First-principles data

Crystal	Space group	System	expt.	Method	Remark	Result
Ga$_2$Ag$_7$	No. 164	-	-	r²SCAN	-	atomic volume 17.1 Å^3/atom
GaIn$_6$As$_6$Sb	No. 160	+1.2% (0001) biaxial strain	-	HSE	-	calculated band gap 0.00 eV
WV$_2$ZrN$_2$	No. 119	-	-	GGA-PBEsol	-	atomic volume 11.6 Å^3/atom
Cs3NaS2	P-4m2	-	-	r²SCAN	-	lattice parameter a 5.585 angstrom; cell length c 7.863 angstrom; ρ 3.289 g/cc; mean distance to the closest neighbouring atom 3.389 angstrom
NiGe$_4$	No. 152	+1% (0001) biaxial strain	-	SevenNet-0 (machine-learned potential)	-	strain energy 0.791 meV per atom; avg. in-plane stress (+ = tension) 0.726 GPa
AgHg2GaTe4	I-42m	-2.25% biaxial strain in the (001) plane	-	mBEEF	-	strain energy 5.466 meV per atom; avg. in-plane stress (+ = tension) -1.032 GPa
AlMg$_2$NaSeS$_3$	No. 8	+2% (010) biaxial strain	-	HSE	doubtful	harmonic mean of the directional hole effective masses 1.792 m0
CrLiCs$_2$H$_6$	No. 164	-	-	GGA-PBEsol	-	formation energy -0.24 eV atom⁻¹
RhMnZr$_2$	No. 123	P4/mmm-type order, 67% pairs of dissimilar atoms	-	r²SCAN	-	atomic volume 16.9 Å^3/atom
Sn$_4$C$_5$	No. 12	-	-	WC	-	near-Fermi-level density of states (DOS, window half-width ≈ 0.2 eV) 0.560 states/eV per atom
AlInCu$_2$S$_2$Se$_2$	No. 1	under an applied pressure of 4.5 GPa	-	r²SCAN	-	atomic volume 20.2 Å^3/atom
HgPb$_5$S$_6$	No. 12	-0.8% (001) biaxial strain	-	HSE	-	effective mass of electrons 0.22 m0
LiNi$_2$Co	No. 123	-	-	WC	-	atomic volume 11.1 Å^3/atom
AlGaZn$_2$	No. 51	-	-	HSE	doubtful: it includes the strain energy of another functional's geometry	formation energy 0.05 eV atom⁻¹
USbSe	No. 129	-	ordered moment 1.5 μB (ZrSiS type, for U)	GGA-PBEsol	-	near-Fermi-level density of states (DOS, window half-width ≈ 0.2 eV) 2.056 states/eV per atom; spin polarization near the Fermi level 83.03 %; maximum site-projected spin moment 2.391 Bohr magnetons
In$_3$N$_2$P	No. 36	-	-	HSE	-	atomic volume 18.3 Å^3/atom
C$_5$H$_7$N$_{11}$O$_6$	No. 2	under an applied pressure of 0.5 GPa	-	DD-PBE0	-	calculated minimum direct band gap 4.397 eV
InNi$_5$P	No. 123	-	-	r2SCAN+rVV10	-	formation energy -0.34 eV atom⁻¹
VSn$_2$Al$_3$Ca$_3$O$_{14}$	No. 150	-	-	GGA-PBEsol	-	atomic volume 12.3 Å^3/atom
AgYSTe	No. 166	in the unit cell of YAuSTe	-	HSE	-	calculated minimum direct band gap 1.700 eV
GaCo$_3$Ge$_2$	No. 191	-	-	GGA-PBEsol	-	lattice parameter a 4.958 angstrom; cell length c 3.785 angstrom; ρ 8.075 g/cc; mean distance to the closest neighbouring atom 2.390 angstrom
AgRb$_2$F$_5$	No. 123	-	-	PET-OMat-S (machine-learned potential)	-	atomic volume 21.1 Å^3/atom
C6H14P4O4Te2	P-1	-	-	rVV10	-	formation energy -0.15 eV atom⁻¹
PtPdMgGe$_2$	No. 119	-	-	PBEsol+DMFT	-	long-time d-shell moment in the paramagnet (maximum over sites) 0.018 Bohr magnetons; largest instantaneous d-shell moment m$_{inst}$ 0.693 Bohr magnetons; quasiparticle mass renormalisation 1.004